Compound	Space group	Case	Functional	Remark	Theoretical electronic band gap [eV]
MgTl2Cl4(001)	C2/m, #12	15.1-Å-thick slab	DFT (PBEsol)	-	3.35
Pd5Zn2Si(100)	Pbam, #55	10.7-Å-thick slab	hybrid DFT (HSE06)	-	0.00
SrLaAgIn	F-43m, #216	-	vdW-DF	-	0.00
Sr2Te5Se	Cmm2, #35	-	hybrid DFT (HSE06)	-	1.16
Hf4C2SiGe(11-20)	P-6m2, #187	8.1-Å-thick slab	hybrid DFT (HSE06)	-	0.00
CaIr2O6	P-31m, #162	-	DFT (LDA)	-	0.00
MgGa2Te4	I-42m, #121	-	r2SCAN+rVV10	-	0.93
Zr2TiMoSe8	C2/m, #12	2D form, number of layers: 2	DFT (LDA)	-	0.00
Nb5Pd2	I4/mmm	(100) surface, 8.2 Å film	hybrid DFT (HSE06)	-	0.00
Sc4RhPd2Ag	R-3m, #166	-	hybrid DFT (HSE06)	-	0.00
TiW3N4(100)	Imm2, #44	7.1-Å-thick slab	HSE12s	-	0.00
Cs2TaBr2I4(110)	C2/m, #12	12.9-Å-thick slab	DFT (r2SCAN)	-	0.00
Y2IrNiAl	Imm2	-	vdW-DF2	-	0.00
SiGeO4	I-4, #82	-	DFT (r2SCAN)	doubtful: two programs disagree under PBEsol	5.51
BaRhPtIn2	P4/nmm, #129	-	PBEsol+DMFT	-	0.00
Sc6C2Bi3	I4/mmm, #139	-	HSE12s	-	0.00